First-principles data

surface dissociation step Al(C2H5)I2* + * → Al(C2H5)I* + I* on Al/Sc-terminated Al3Sc(111); harmonic transition-state theory on r²SCAN+rVV10//rev-vdW-DF2 (remark: the same calculation in rev-vdW-DF2 missed its lab check on barriers); log10 of the forward rate coefficient in s⁻¹ at 200 °C 10.8; log10 of the forward rate coefficient in s⁻¹ at 300 °C 11.2; log10 of the forward rate coefficient in s⁻¹ at 400 °C 11.4; log10 of the backward rate constant in site⁻¹ s⁻¹ at 300 °C and unit coverages 10.0; log10 of the reaction probability per gas-surface collision at 300 °C 0.0